* ordered In$_{0.4}$Ga$_{0.4}$Al$_{0.2}$P (space group #160), (11$\bar{2}$0)-oriented surface, 4.0 Å film: revPBE+D3(BJ) electron affinity 3.59 eV
* ordered Zr$_{0.5}$Ti$_{0.5}$SeTe (space group #6): optB88-vdW near-Fermi-level density of states (DOS, window half-width ≈ 0.4 eV) 0.354 states/eV per atom
* InPdLi$_{2}$ (space group #216): LDA cell volume per atom 15.3 Å³/atom
* PbPt$_{2}$O$_{4}$ (space group #2): LDA (remark: doubtful) near-Fermi-level density of states (DOS, window half-width ≈ 0.4 eV) 0.296 states/eV per atom
* ordered InSe$_{0.5}$S$_{0.5}$ (space group #156), free-standing 2D crystal, 2 layers: LDA hole eff. mass (directional harmonic avg.) 2.367 m_e
* ordered Ta$_{0.5}$Nb$_{0.5}$C (space group #187), (11$\bar{2}$0)-oriented surface, 5.5 Å film: r²SCAN surface energy σ 2.25 J/m2
* lithium gallium telluride (LiGaTe$_{2}$) (space group #160), neutral Va$_{Te}$ (next to 3 Ga and 1 Li), 28-atom cell: GGA-PBEsol near-Fermi-level density of states (DOS, window half-width ≈ 0.4 eV) 0.248 states/eV per atom
* Al$_{3}$BN$_{4}$ (space group #111), neutral Al$_{i}$, under +2.4% of biaxial strain in the (001) plane, 32-atom cell, from the pure elements: PET-OMat-S (machine-learned potential) defect formation enthalpy ΔH$_{f}$ 4.26 eV
* Ga$_{2}$AlRh$_{3}$Th$_{3}$ (space group #38): PET-MAD-S 1.6 (machine-learned potential) transverse acoustic velocity v$_{T}$ in polycrystalline form 1.919 km s⁻¹, Debye temperature Θ$_{D}$ from the average sound velocity 234.9 K
* InB3Sb4 (space group Pmm2): GGA-PBE cell volume per atom 22.0 Å³/atom
* ordered Ta$_{1.5}$Nb$_{1.5}$RuC$_{2}$ (space group #164): r²SCAN near-Fermi-level density of states (DOS, window half-width ≈ 0.4 eV) 0.510 states/eV per atom
* tantalum carbide (TaC) (space group #216): rev-vdW-DF2 (remark: doubtful: it includes the strain energy of another functional's geometry) heat of formation -0.11 eV atom⁻¹; vs expt.: TaC (Fm-3m): formation enthalpy = -142 kJ/mol, or -0.736 eV/atom (298 K)
* HfTi3N4 (space group P4/mmm): GGA-PBEsol near-Fermi-level density of states (DOS, window half-width ≈ 0.4 eV) 0.398 states/eV per atom
* CdZn5S3Te3 (space group P3m1), neutral Te-on-S antisite (site 3 of 3), 36-atom cell, from the pure elements: LDA defect formation enthalpy ΔH$_{f}$ 0.76 eV
* Bi$_{2}$SnSe$_{2}$Te$_{2}$ (space group #160), free-standing 2D crystal, 1 layer: HSE06 (remark: doubtful) electron affinity 4.18 eV
* zincblende Sn$_{0.5}$Ge$_{0.5}$: GGA-PBE unit-cell parameter a 6.210 Å, density 5.306 g/cm³, average nearest-neighbor distance ⟨d$_{NN}$⟩ 2.689 Å, minimum pair distance r$_{min}$ (H atoms omitted) 2.689 Å